Calculated properties

Compound	Symmetry	Method	Remark	Enthalpy of formation [eV per atom]
Ni2ZrAs2	I4/mmm	DFT-HSE06	doubtful: it includes the strain energy of another functional's geometry	-0.65
Mo2Sb3	R-3c	MACE-MPA-0 (machine-learned potential)	-	0.14
InCu2BiCo2	P3m1	DFT-HSE06	doubtful: it includes the strain energy of another functional's geometry	0.23
Sn2CdHgTe4	P2/m	DFT-PBEsol	-	-0.21